HSE06 on r²SCAN geometries gives a Zn atom (bonded to 4 O; 3.38 Å from the defect) at an O vacancy holding two H (charge +2; as one H on metal and a hydroxyl; the missing O was bonded to 4 Zn; nearest metals Zn at 1.8 Å, Zn at 1.9 Å, Zn at 2.1 Å, Zn at 2.4 Å and Zn at 3.4 Å) in amorphous Ga-Zn mixed oxide with a molar Ga-to-Zn ratio of 1:2 (remark: such values missed their lab check; a learned potential made the glass; the sign means little, as η is near 1) a C_Q (e²qQ/h) of ⁶⁷Zn of 16.1 MHz.

r²SCAN gives a Zn atom (bonded to 4 O; 3.52 Å from the defect) at an O vacancy (charge 0; the missing O was bonded to 4 Zn; nearest metals Zn at 1.3 Å, Zn at 1.7 Å, Zn at 1.8 Å, Zn at 2.9 Å and Zn at 3.5 Å) in amorphous Ga-Zn mixed oxide with a molar Ga-to-Zn ratio of 1:5 (remark: such values missed their lab check; a learned potential made the glass; the sign means little, as η is near 1) a C_Q (e²qQ/h) of ⁶⁷Zn of -12.2 MHz and a quadrupole asymmetry parameter η of 0.94.

HSE06 on r²SCAN geometries gives a Zn atom (bonded to 3 O; to 4 O without the defect; 2.22 Å from the defect) at interstitial H (charge -1; as a hydroxyl; nearest metals Zn at 2.2 Å, Zn at 2.4 Å, Zn at 2.5 Å, Zn at 2.5 Å and Zn at 2.6 Å) in amorphous In-Zn mixed oxide with a molar In-to-Zn ratio of 1:2 (remark: such values missed their lab check; a learned potential made the glass; it may ionize in a larger cell; metals trap two of the electrons, and in HSE06 such forms are almost never as stable as charge +1; includes a lasting rearrangement of the glass) a C_Q (e²qQ/h) of ⁶⁷Zn of 47.3 MHz.

r²SCAN with semicore states gives a Zn atom (bonded to 4 O at 1.90 to 2.20 Å) in amorphous In-Zn mixed oxide with a molar In-to-Zn ratio of 1:5 (defect-free, quenched sample 5) (remark: such values missed their lab check; a learned potential made the glass; the sign means little, as η is near 1) a C_Q (e²qQ/h) of ⁶⁷Zn of -26.1 MHz.